Compound & Case & Theory & Remark & Activation barrier (from the adsorbed state) [eV] & Transition-state energy (relative to the separated reactants) [eV] & Reverse barrier (from the adsorbed products) [eV] \\
\hline
OH-terminated α-cristobalite SiO$_2$(101) with 4.9 OH nm⁻² as single silanols & reaction O-AlMe2* + glycol → O-AlMe(OCH2CH2OH)* + CH4 (co-reactant's ligand exchange; following O-H* + AlMe3 → O-AlMe2* + CH4; the grafted Al is bonded to one O and one OH of the surface), 1.63 nm² cell & HSE06-D3(BJ)//r²SCAN+rVV10 & r2SCAN+rVV10 missed its lab check on barriers & 0.80 & -0.44 & 1.27 \\